{"formula": "CaFCl", "sg": "F-43m", "case": "in the PbFCl lattice", "xc": "RPBE", "calculated lowest direct band-gap energy E_dir [eV]": 6.106}
{"formula": "W₂MoReS₈", "sg": "P-6m2", "xc": "GFN1-xTB (tight binding)", "remark": "doubtful: it relaxed to a cell whose proportions differ from the given one's by over 8%", "cell volume per atom [Å3/atom]": 17}